Calculated properties

r²SCAN predicts that the (0 2 1) face of B4ErW in Cmmm has a specific surface energy of 2.82 J/m^2. r²SCAN gives the (0001) face of Be14CoLiPd2 in P3m1 (no spin) a specific surface energy of 2.06 J/m^2. r²SCAN gives the (0 0 1) face of K2MgP in P4/nmm a specific surface energy of 0.06 J/m^2. r2SCAN+rVV10 predicts that the (1 0 1) face of AsN2Na in I-42d has a specific surface energy of 1.85 J/m^2. r²SCAN predicts that the (10-11) face of Bi3O11V3 in R-3 (remark: may be polar) has a specific surface energy of 0.55 J/m^2. r²SCAN predicts that the (1 -1 0) face of Al3As4CuSiTe in P1 has a specific surface energy of 0.80 J/m^2. r2SCAN+D4 gives the (1 0 0) face of alpha-molybdic oxide in Pnma a specific surface energy of 0.17 J/m^2. r²SCAN predicts that the (001) surface of NaAlTi7O16 in Pmm2 (remark: may be polar) has a specific surface energy of 0.28 J/m^2. r²SCAN predicts that the (11-2) surface of Ca3Mg5Zn10 in Cc has a specific surface energy of 0.92 J/m^2. r2SCAN+rVV10 gives the (001) surface of WMoSe2S2 in Pm a specific surface energy of 0.21 J/m^2. r²SCAN gives the (1 0 0) face of Ge3In3Li2 in Imm2 a specific surface energy of 0.71 J/m^2. r²SCAN predicts that the (2 2 1) face of triiron silicide (Fe3Si) in Pm-3n has a specific surface energy of 2.27 J/m^2. r²SCAN gives the (10-17) face of BaLaSbSe in R3m a specific surface energy of 0.58 J/m^2. r²SCAN gives the (10-14) face of calcium titanium trioxide (CaTiO3) in R3c a specific surface energy of 1.33 J/m^2. r²SCAN gives the (0001) face of IrO3Sr in R-3 a specific surface energy of 0.56 J/m^2. r²SCAN predicts that the (0 0 1) face of AsSc4Se3 in I4/mmm has a specific surface energy of 0.56 J/m^2.